Calculations on C<sub>O</sub>–Ga<sub>Al</sub> in sapphire (alumina) (charge +3, spin 1/2, about C1 symmetry, nucleus: Al with 5 O at 1.76 to 2.08 Å and 1 C at 2.16 Å, 2.16 Å from the atom with the most spin) with DD-PBE0 on HSE06 geometries yield a quadrupole coupling constant C<sub>Q</sub>(²⁷Al) of 6.08 MHz and a Voronoi spin population of the atom of 0.037 electrons.

Calculations on antipolar orthorhombic Pbca HfO<sub>2</sub> with 3.12% uncompensated O vacancies on the O sites (constrained to polar-phase (001) (ε<sub>biaxial</sub> = -2%), own most stable orientation, Hf<sub>32</sub>O<sub>62</sub> per cell) with r2SCAN meta-GGA (remark: not checked against measurements) yield an energy relative to the polar orthorhombic Pca2_1 film of -41.9 meV per formula unit.

Calculations on an O atom (bonded to 1 In and 2 Ga at 1.85 to 2.32 Å) in amorphous In-Ga-Zn-O (In:Ga:Zn = 3:2:1) (sample 6, generated by quenching, no defect introduced) with HSE06 on r²SCAN geometries (remark: such values missed their lab check; a learned potential made the glass; the sign means little, as η is near 1) yield a ¹⁷O quadrupolar coupling constant C_Q of 5.04 MHz.

Calculations on Al<sub>Hf</sub>–La<sub>Hf</sub> in monoclinic hafnium oxide (space group P2<sub>1</sub>/c) (charge -2, atom: O with 1 Al at 1.83 Å, 1 Hf at 2.06 Å and 1 La at 2.30 Å, 1.8 Å from the defect) with PBEsol ΔSCF on r²SCAN geometries (remark: such values missed their lab check) yield an oxygen 1s core-electron binding energy minus its value at the same site in the defect-free lattice of -0.99 eV and an O 1s core-level shift with respect to the site-averaged pristine bulk value of -1.23 eV.

Calculations on the recoil ejection of In from the surface of bare In0.5Ga0.5As(110) (kick 25° from the outward normal at a random open azimuth to the In atom, which has 3 In-As bonds to the surface and lies 0.71 Å below the highest atom, 1.46 nm² cell at 0 K, one trajectory after a recoil of 6.46 eV) with r²SCAN molecular dynamics yield an atomic-sphere magnetic moment of the In at t = 160.41 fs of 0.00 μB, an atomic-sphere magnetic moment of the In at t = 194.37 fs of 0.00 μB, an atomic-sphere magnetic moment of the In at t = 231.06 fs of 0.10 μB and an atomic-sphere magnetic moment of the In at t = 269.48 fs of 0.15 μB.

Calculations on the reaction Ge(HCOO)4* + 4 H* (on O) → Ge vacancy holding 4 H + Ge(HCOO)4(g) at a top Ge atom (originally bonded to 5 O) on bare r-GeO<sub>2</sub>(110) (r = rutile) (1.43 nm^2 surface supercell) with r²SCAN+rVV10 (remark: not checked against measurements; a state may be metastable; sensitive to the slab's thickness) yield an etch product desorption energy of 2.76 eV.

Calculations on Ir dissolved in niobium (space group Im-3m) with RPBE on r²SCAN geometries (remark: the same calculation in r2SCAN missed its lab check on differences between solutes) yield an equilibrium vacancy-mechanism diffusion activation energy Q, measured from its lowest-energy site of 4.15 eV.

With transition-state theory on r²SCAN+rVV10, we obtain for one triplet O2 molecule in Si<sub>40</sub>O<sub>70</sub> model of amorphous SiOₓ with x = 1.75 (remark: not checked against measurements; the glass is a bond-switching model; the search can miss sites where the gas takes an electron or reacts; may hold only below about 10^5 Pa; uncertain by an order of magnitude or more; a real film may be far more permeable) a log10 of the permeability coefficient in mol/(m·s·Pa) at infinite dilution and 25 °C, median over 5 simulation cells of -27.8.

Calculations on Cu(CF2C(O)CHC(CF3)O)(hfac) adsorbed on Al/Cu-terminated η2-CuAl(001) (axes b < c < a) (hfac: hexafluoroacetylacetonate) with rev-vdW-DF2 (remark: some starts fell apart, so it may be short-lived) yield a Bader net charge Q<sub>ads</sub> of -3.16 e, a ΔWF on adsorption, 1.48 nm² per adsorbate of 0.87 eV and a largest harmonic frequency of the adsorbed species of 3135 cm-1.

Calculations on SiCl<sub>4</sub> on the PF<sub>3</sub>-modified CoSi<sub>2</sub>(111) slab (silicon termination, initial PF<sub>3</sub> surface density 1.8 per nm²) (cell cross-section 1.12 nm^2) with rev-vdW-DF2 (remark: this method missed its lab check on clean surfaces) yield an energy of adsorption (negative = exothermic) of -0.49 eV and a ΔE<sub>ads</sub> relative to the clean surface (positive = weaker adsorption) of -0.09 eV.

With r2SCAN meta-GGA, we obtain for wurtzite AlN with Mg on 16.7% of the cation sites and Ti on 16.7% of the cation sites ((0001) film at -2% biaxial strain, one quasi-random Al32Mg8Ti8N48 cell, lowest unconstrained path found for polarization reversal in 48 formula units) (remark: not checked against measurements) a switching barrier E<sub>b</sub> of 76.4 meV per formula unit.

With optB88-vdW on rev-vdW-DF2 geometries, we obtain for an ordered monolayer of the carboxylic acid C7H5F9O2 (R-COOH → RCOO* + ½ H2, R = 1H,1H,2H,2H-perfluorohexyl) on clean Ru(0001) single-crystal surface (coverage 2.27 molecules nm⁻², 1 per surface cell) (remark: not checked against measurements; noisy by about 0.05 eV) a substrate work function before coating of 5.32 eV.

With DFT (PBEsol), we obtain for Sn-doped polar orthorhombic HfO<sub>2</sub> (Pca2₁) with Sn on 6.25% of cation sites ((111) film with ε<sub>xx</sub> = ε<sub>yy</sub> = -2% in the film plane, one Hf<sub>30</sub>Sn<sub>2</sub>O<sub>64</sub> SQS supercell, all polar units switched together via the tetragonal phase) (remark: not checked against measurements) a switching barrier E<sub>b</sub> of 58.6 meV per formula unit, a reaction energy of polarization switching, E<sub>final</sub> − E<sub>initial</sub>, without dopant rearrangement of -2.8 meV per formula unit and a switched charge density along c divided by two (P<sub>s</sub>) of 57.0 μC cm⁻².

Calculations on Au at the Σ11 (332) symmetric tilt grain boundary about [1-10] in bcc Mo (solute on the Mo site 0.7 Å away from the interface plane, boundary area of 0.93 nm² per solute atom) with r2SCAN meta-GGA (remark: this method missed its lab check) yield a segregation energy relative to a substitutional site in bulk Mo (negative = favorable segregation) of -1.42 eV.

With RPBE, we obtain for Mn on the Ti site at the (101) twin boundary in C54 TiSi<sub>2</sub> (one impurity atom per 0.80 nm², a being the shortest cell edge and c the longest) (remark: not checked against measurements) an effect of solute on work of separation, per solute atom, Rice-Wang (positive = cohesion-enhancing, negative = embrittling), ground-state solute site on either fracture surface of -0.69 eV.

With DD-PBE0 on r²SCAN geometries, we obtain for an added Ru atom in a-ZnSnO<sub>3</sub> (E<sub>F</sub> = (E<sub>VBM</sub> + E<sub>CBM</sub>)/2) (remark: not checked against measurements; a learned potential made the glass; the cell was lower at charge +3, which isn't counted; charge or spin leaves the guest in some cells; an electronic state is unsure; this method may prefer other sites) a stable charge state q of 4 e.

With harmonic transition-state theory on rev-vdW-DF2, we obtain for COOH* → CO<sub>2</sub>* + H* on Rh(211) precovered with 5.6 CO/nm² (cell cross-section 1.07 nm^2) (remark: this method missed its lab check on clean surfaces' barriers; the barrier may be too high, as the path starts above the reactants' lowest state) a base-10 logarithm of the forward reaction rate constant in s⁻¹ at 200 °C of 4.7, a base-10 logarithm of the forward reaction rate constant in s⁻¹ at 300 °C of 6.2, a base-10 logarithm of the forward reaction rate constant in s⁻¹ at 400 °C of 7.2 and a log10 of the backward rate constant in site⁻¹ s⁻¹ at 300 °C and unit coverages of 3.5.

Calculations on monoclinic ZrO<sub>2</sub>, space group P21/c, with Sc on 12.5% and W on 6.25% of cation sites (stress-free, Zr<sub>26</sub>Sc<sub>4</sub>W<sub>2</sub>O<sub>64</sub> SQS supercell, one configuration) with r²SCAN+rVV10 (remark: not checked against measurements) yield an average high-frequency dielectric constant ε<sub>∞</sub> of 4.99.

Calculations on Ir<sub>Si</sub> in trimolybdenum silicide (space group Pm-3n) (chemical potentials bounded by the elemental phases or spontaneous vacancy formation, competing compounds not considered) with r2SCAN meta-GGA (remark: not checked against measurements) yield an Ir impurity formation energy in the Mo-rich limit, referenced to bulk Ir of -0.21 eV and an Ir impurity formation energy in the Si-rich limit, referenced to bulk Ir of 1.11 eV.

Calculations on an O atom (bonded to 1 In and 3 Zn; 3.56 Å from the defect) at interstitial H (charge -1; as H on metal; nearest metals Ga at 1.6 Å, Zn at 2.2 Å, Zn at 2.6 Å, Ga at 3.1 Å and Ga at 3.2 Å) in amorphous In-Ga-Zn-O (In:Ga:Zn = 1:2:1) with r2SCAN meta-GGA (remark: such values missed their lab check; a learned potential made the glass; usually not the lowest form at this charge; includes a lasting rearrangement of the glass) yield a ¹⁷O quadrupolar coupling constant C_Q of -2.16 MHz and a quadrupolar asymmetry parameter η<sub>Q</sub> of 0.55.

With r²SCAN+rVV10//rev-vdW-DF2, we obtain for the reaction Ir(MeCp)(cod)* + O* → Ir(cyclo[CCH2CH2CHCHCH2CH2CH])(MeCp)* + OH* on Ir(111) precovered with 7.4 O per nm² (1.61 nm² cell, cod: 1,5-cyclooctadiene) (remark: the same calculation in rev-vdW-DF2 missed its lab check on clean surfaces' barriers; includes a transfer of charge that depends on the cell, and is probably overstated) a reaction barrier referenced to the separately adsorbed reactants of 1.33 eV.

With HSE06 + one-dimensional multiphonon theory, we obtain for V<sub>Sc</sub> in cubic scandium oxide (Sc site with 6 O ligands, mean bond length 2.12 Å, net spin moment 1 μB when the charge is +2 and 0 μB when it is +1) (remark: the same atoms are lower as another defect; the spin is unsure; may be a broken-symmetry spin state; such values missed their lab check badly, and real capture can be far faster) a hole capture cross section by direct multiphonon emission at 300 K for the defect in charge state +1 of 3.9e-18 cm², a hole capture cross section by direct multiphonon emission at 150 K for the defect in charge state +1 of 6.1e-19 cm², a hole capture cross section by direct multiphonon emission at 450 K for the defect in charge state +1 of 9.7e-18 cm², a C<sub>p</sub> (300 K, direct multiphonon capture, defect charge q = +1 before capture) of 1.8e-11 cm³/s and an E<sub>a</sub>(σ<sub>p</sub>) near 300 K, q = +1 before capture of 0.06 eV.

With r²SCAN+rVV10, we obtain for one H2 molecule in vitreous ZrSiO<sub>4</sub> (at one cell's bottleneck, in a ring of 5 Zr, 2 Si and 7 O atoms, centred 1.37 Å from the nearest atom of the undisturbed glass, closest contact H to O 1.92 Å) (remark: not checked against measurements; a learned potential made the glass; bonds of the glass change) an energy barrier for permeation from the gas phase to the highest saddle point on the most favourable path through the glass of 0.93 eV, a diffusion barrier (highest point on the lowest-barrier path through the glass, relative to the lowest-energy site) of 1.07 eV and a permeation-barrier zero-point correction ΔE<sub>ZPE</sub> of 0.19 eV.

With DD-PBE0 on HSE06 geometries, we obtain for Cr<sub>Ga</sub> in gallium arsenide (charge 0, spin 3/2, about C3v symmetry, nucleus: As with 4 Ga at 2.45 to 2.46 Å, 6.18 Å from the atom with the most spin, mean of 6 alike) (remark: rough, as it's sensitive to the k-mesh) a C<sub>Q</sub>(⁷⁵As) of -9.74 MHz.